Computed values

At the HSE06 hybrid DFT level, an N vacancy with 2 F atoms added near the interface between SiO2 and GaN(1-100) (z = 0.5 Å into GaN, with z = 0 at interface 1) (remark: one site in one model; the defect moves or rebonds away from this site; includes a wider rearrangement of the stack; not checked against measurements) shows a binding energy (positive if bound) relative to 2 separate atoms of interstitial F 5.2 Å into the GaN (Fermi level at the VBM of GaN) of 8.57 eV and a binding energy (positive if bound) relative to 2 separate atoms of interstitial F 5.2 Å into the GaN (Fermi level at mid-gap of GaN) of 8.57 eV.